GaO [P41212], (001) surface, 13.5 Å film; mTASK; work function: 5.17 eV
tetragonal In3PdMg12 [P4/mmm, No. 123], neutral Pd-on-In antisite defect (Pd_In) (site 2 of 2), supercell size: 32 atoms; r²SCAN; mean outward shift of the defect site's first shell of neighbours: -0.096 Å; largest shift of a host atom: 0.168 Å
orthorhombic Al6Fe [Cmcm, No. 63], Ni at the Fe position (Ni_Fe), 1 out of 4; MS-B86bl (remark: doubtful: it includes the strain energy of another functional's geometry); substitution energy: 0.18 eV
tetragonal Nb2HfCN2 [I4mm, No. 107], (100)-oriented surface, 9.4 Å thick film; HSE; calculated band gap: 0.00 eV
orthorhombic AlZn2NO2 [Cmc2_1, No. 36], (100)-oriented surface, 4.7 Å thick film; N12-SX; calculated band gap: 3.55 eV
cubic In2Y6N [Fm-3m, No. 225]; PET-OMat-S (machine-learned potential); shear modulus (Hill average): 40.37 GPa; Young's modulus (Hill average): 99.37 GPa; elastic constant C11: 108.8 GPa; elastic constant C12: 37.86 GPa; elastic constant C44: 44.04 GPa; Poisson's ratio (Hill average): 0.231
monoclinic MoMgF5 [C2/c, No. 15], Sc at the Mg position (Sc_Mg), 1 out of 4; r²SCAN (remark: not the ground state); substitution energy: -0.28 eV
MgY2CoC [P4/mmm], Pd substituting for Co, 16.7% Pd; HSE; density of states within about 0.4 eV of the Fermi level: 0.453 states/eV per atom
hexagonal Al6Ba5 [P-6m2, No. 187], Sr at the Ba position (Sr_Ba) (16-fold site), 1 out of 15; GGA-PBEsol; density of states within about 0.4 eV of the Fermi level: 0.679 states/eV per atom
monoclinic AsS (arsenic(II) sulfide) [C2/m, No. 12], Sb at the S position (Sb_S), 1 out of 24; rVV10; density of states within about 0.4 eV of the Fermi level: 0.121 states/eV per atom
triclinic Ga3In4PAs6 [P1, No. 1], neutral As-on-Ga antisite defect (As_Ga) (site 2 of 3), 28-atom supercell, elemental reference states; SevenNet-0 (machine-learned potential); defect formation energy: 1.23 eV
cubic Co2TiSc [Fm-3m, No. 225]; GGA-PBEsol; elastic Debye temperature: 437.8 K
triclinic V2NbTa3N3 [P1, No. 1]; r²SCAN; density of states within about 0.4 eV of the Fermi level: 0.472 states/eV per atom; energy of mixing from TaNbN and TaVN in the Cm structure: 14.80 meV/atom
monoclinic Mo10W [C2/m, No. 12]; HSE; density of states within about 0.4 eV of the Fermi level: 0.453 states/eV per atom
BaScSn [P4/nmm], (100) surface, 12.4 Å film; HSE; calculated band gap: 0.00 eV
orthorhombic Pt2Ca2Ge [Fdd2, No. 43]; HSE12s; density of states within about 0.2 eV of the Fermi level: 0.305 states/eV per atom
SrInP [Pnma], (100) surface, 11.1 Å film; r²SCAN; density of states within about 0.2 eV of the Fermi level: 0.383 states/eV per atom
powellite (calcium molybdenum oxide), (101)-oriented surface, 14.2 Å thick film; vdW-DF2; ionization energy: 6.68 eV
tetragonal InPO4 (indium orthophosphate) [I-4, No. 82]; GGA-PBEsol (remark: doubtful); hole mass (harmonic mean over directions): 4.337 m_e
hexagonal Pt6LaGe3Si [P-6m2, No. 187], neutral Pt monovacancy (V_Pt) (4-fold site), 33-atom supercell, elemental reference states; HSE (remark: doubtful: it includes the strain energy of another functional's geometry); defect formation energy: 1.46 eV
Pd2NiTe2 [Ibam], (010) surface, 5.6 Å film; r²SCAN; surface energy: 0.26 J/m2
WMoCrC3 [P3m1], (11-20) surface, 7.1 Å film; HSE (remark: doubtful: it includes the strain energy of another functional's geometry); surface energy: 3.72 J/m2
Zr5Te6 [P-3m1], Lu substituting for Zr (site 1 of 4), 1 in 15; vdW-DF-cx; density of states within about 0.4 eV of the Fermi level: 0.645 states/eV per atom
TiSc4As5, (100) film, ~8 Å slab cut parallel to {310} of the cubic parent structure, with Lu occupying the outermost Sc sites; HSE12s; calculated band gap: 0.00 eV